Crystal & Case & Theory & Remark & Quadrupole coupling C_Q of ¹⁷O [MHz] \\
\hline
a-InGaZnO4 (low density, 4.75 g/cc) & O atom (bonded to 2 In and 1 Zn; to 3 In without the defect; 2.48 Å from the defect) at interstitial H (charge -1; as a hydroxyl; nearest metals Ga at 2.4 Å, In at 2.5 Å, Zn at 2.7 Å, In at 2.9 Å and In at 3.0 Å) & LAK on r²SCAN geometries & such values missed their lab check; a learned potential made the glass; metals trap two of the electrons, and in HSE06 such forms are almost never as stable as charge +1 & 4.59 \\